DFT results

With RPBE, we obtain for Re_2 cluster on the clean ZrN(100) surface (lowest-energy isomer identified, without surface reaction) (remark: the same calculation in r2SCAN+rVV10 missed its lab check) an E_b = [n E_adatom/slab − E_cluster/slab − (n − 1) E_slab]/n of 0.72 eV, an E_detach (one atom to an isolated adatom) of 1.45 eV, a per-atom energy with the bulk metal as zero of 2.91 eV and an E_bind per atom, free-atom reference (positive = stable) of 4.14 eV. With r2SCAN+rVV10, we obtain for Ir_2 cluster on the bare TiSi2(001) surface of the C54 phase (most stable structure found, including reactions with the surface) (remark: this method missed its lab check; may include a change of the surface itself; it reacts with the surface, and a lower structure may well be missing; the thin slab distorts; the surface is metastable, as it has a lower form) an E_b = [n E_adatom/slab − E_cluster/slab − (n − 1) E_slab]/n of -0.29 eV. Calculations on Mg_6 adsorbed on TMS-functionalized α-cristobalite SiO2(101) (2.4 O-TMS and 2.4 OH groups per nm²) (lowest-energy isomer identified, without surface reaction) with HSE06+D3(BJ)//r2SCAN+rVV10 (remark: the same calculation in r2SCAN+rVV10 missed its lab check; an atom lies within the surface; may include a change of the surface itself; includes the cost of raising sunken adatoms to the surface; rests on an intact structure that is metastable against reacting with the surface) yield an E_b = [n E_adatom/slab − E_cluster/slab − (n − 1) E_slab]/n of 0.13 eV. Calculations on Ti(0001)-supported Fe6 cluster (lowest-energy isomer identified, without surface reaction) with RPBE (remark: the same calculation in r2SCAN+rVV10 missed its lab check; a larger cell may hold a lower, longer shape; the slab's magnetism may be an artefact; its magnetic state differs between methods) yield an E_b = [n E_adatom/slab − E_cluster/slab − (n − 1) E_slab]/n of 0.19 eV, an E_detach (one atom to an isolated adatom) of 0.14 eV, a per-atom energy with the bulk metal as zero of 0.22 eV, an E_bind per atom, free-atom reference (positive = stable) of 4.04 eV and a fragmentation energy into adsorbed clusters of 4 and 2 atoms of 0.38 eV. Calculations on monolayer MoTe2 with an adsorbed Pt_5 cluster (lowest-energy isomer identified, without surface reaction) with rev-vdW-DF2 (remark: the same calculation in r2SCAN+rVV10 missed its lab check) yield an E_b = [n E_adatom/slab − E_cluster/slab − (n − 1) E_slab]/n of 0.58 eV, an E_detach (one atom to an isolated adatom) of 0.70 eV, a per-atom energy with the bulk metal as zero of 1.81 eV and a fragmentation energy into adsorbed clusters of 3 and 2 atoms of 2.06 eV. With DFT-PBEsol, we obtain for Ti_5 supported on β-Si3N4 (10-10) with 4.5 NH2 per nm² and 4.5 NH per nm² (lowest-energy isomer identified, without surface reaction) (remark: the same calculation in r2SCAN+rVV10 missed its lab check; may include a change of the surface itself; a much lower form may have been missed; rests on an intact structure that is metastable against reacting with the surface; a cluster reacted with the surface in this method; the flat form isn't level) an E_b = [n E_adatom/slab − E_cluster/slab − (n − 1) E_slab]/n of 2.01 eV, an E_detach (one atom to an isolated adatom) of 2.51 eV, a per-atom energy with the bulk metal as zero of 1.98 eV, an E_bind per atom, free-atom reference (positive = stable) of 3.84 eV and a fragmentation energy into adsorbed clusters of 3 and 2 atoms of 2.46 eV. Calculations on a 2-atom Ni cluster on monolayer 1T-PtSe2 (lowest form found, unreacted with the surface) with DFT-PBEsol (remark: the same calculation in r2SCAN+rVV10 missed its lab check; rests on an intact structure that is metastable against reacting with the surface) yield an E_b = [n E_adatom/slab − E_cluster/slab − (n − 1) E_slab]/n of -0.03 eV, an E_detach (one atom to an isolated adatom) of -0.06 eV, a per-atom energy with the bulk metal as zero of 1.92 eV and an E_bind per atom, free-atom reference (positive = stable) of 3.54 eV. Calculations on Co_4 cluster on the clean m-WO3(001) surface (lowest-energy isomer identified, without surface reaction) with DFT-PBEsol (remark: the same calculation in r2SCAN+rVV10 missed its lab check; may include a change of the surface itself; an atom lies within the surface; includes the cost of raising sunken adatoms to the surface) yield an E_b = [n E_adatom/slab − E_cluster/slab − (n − 1) E_slab]/n of -0.10 eV and an E_detach (one atom to an isolated adatom) of 0.43 eV. With DFT-PBEsol, we obtain for Bi_2 cluster on the clean GaN(10-10) surface (lowest-energy isomer identified, without surface reaction) (remark: the same calculation in r2SCAN+rVV10 missed its lab check; a cluster changed between flat and heaped in this method) an E_b = [n E_adatom/slab − E_cluster/slab − (n − 1) E_slab]/n of 0.80 eV, an E_detach (one atom to an isolated adatom) of 1.61 eV and an E_bind per atom, free-atom reference (positive = stable) of 3.01 eV. Calculations on an adsorbed Ru cluster of 3 atoms on fluorinated alpha-Al2O3 (0001) having 15.3 F/nm² in bridging positions (lowest-energy isomer identified, without surface reaction) with rev-vdW-DF2 (remark: the same calculation in r2SCAN+rVV10 missed its lab check; a lower structure may have been missed) yield an E_b = [n E_adatom/slab − E_cluster/slab − (n − 1) E_slab]/n of 2.63 eV, an E_detach (one atom to an isolated adatom) of 3.96 eV, a per-atom energy with the bulk metal as zero of 4.40 eV and an E_bind per atom, free-atom reference (positive = stable) of 2.76 eV. With r2SCAN+rVV10, we obtain for Ag_4/1T-SnS2 (monolayer) (lowest-energy isomer identified, without surface reaction) (remark: this method missed its lab check) an E_b = [n E_adatom/slab − E_cluster/slab − (n − 1) E_slab]/n of 0.29 eV, an E_detach (one atom to an isolated adatom) of 0.55 eV, a per-atom energy with the bulk metal as zero of 1.12 eV, an E_bind per atom, free-atom reference (positive = stable) of 2.05 eV and a fragmentation energy into adsorbed clusters of 2 and 2 atoms of 1.72 eV. Calculations on a 2-atom W cluster on graphene (lowest form found, unreacted with the surface) with DFT-PBEsol (remark: the same calculation in r2SCAN+rVV10 missed its lab check) yield an E_b = [n E_adatom/slab − E_cluster/slab − (n − 1) E_slab]/n of 2.32 eV, an E_detach (one atom to an isolated adatom) of 4.63 eV, a per-atom energy with the bulk metal as zero of 5.80 eV and an E_bind per atom, free-atom reference (positive = stable) of 3.35 eV. Calculations on 5-atom Bi cluster on the clean buckled-dimer Si(100)-p(2×2) surface (lowest-energy isomer identified, without surface reaction) with r2SCAN+rVV10 (remark: this method missed its lab check) yield an E_b = [n E_adatom/slab − E_cluster/slab − (n − 1) E_slab]/n of 0.46 eV, an E_detach (one atom to an isolated adatom) of 0.20 eV, an E_bind per atom, free-atom reference (positive = stable) of 3.18 eV and a fragmentation energy into adsorbed clusters of 3 and 2 atoms of -0.70 eV. Calculations on Pt(111)-supported In5 cluster (lowest-energy isomer identified, without surface reaction) with DFT-PBEsol (remark: the same calculation in r2SCAN+rVV10 missed its lab check; a larger cell may hold a lower, longer shape) yield an E_b = [n E_adatom/slab − E_cluster/slab − (n − 1) E_slab]/n of -0.12 eV, an E_detach (one atom to an isolated adatom) of -0.18 eV, an E_bind per atom, free-atom reference (positive = stable) of 3.93 eV and a fragmentation energy into adsorbed clusters of 3 and 2 atoms of -0.25 eV. With HSE06+D3(BJ)//r2SCAN+rVV10, we obtain for monolayer MoSe2 with an adsorbed Ti_6 cluster (lowest-energy isomer identified, without surface reaction) (remark: the same calculation in r2SCAN+rVV10 missed its lab check; rests on an intact structure that is metastable against reacting with the surface; the program warned about an electronic state) an E_b = [n E_adatom/slab − E_cluster/slab − (n − 1) E_slab]/n of 0.95 eV, an E_bind per atom, free-atom reference (positive = stable) of 2.98 eV and a fragmentation energy into adsorbed clusters of 4 and 2 atoms of 1.85 eV. With RPBE, we obtain for Al_5 cluster on clean Si-Co-Si-trilayer-terminated CoSi2(111) (lowest-energy isomer identified, without surface reaction) (remark: the same calculation in r2SCAN+rVV10 missed its lab check; the flat form isn't level) an E_b = [n E_adatom/slab − E_cluster/slab − (n − 1) E_slab]/n of -0.46 eV, an E_detach (one atom to an isolated adatom) of -1.12 eV, a per-atom energy with the bulk metal as zero of -0.19 eV, an E_bind per atom, free-atom reference (positive = stable) of 3.35 eV and a fragmentation energy into adsorbed clusters of 3 and 2 atoms of 0.13 eV.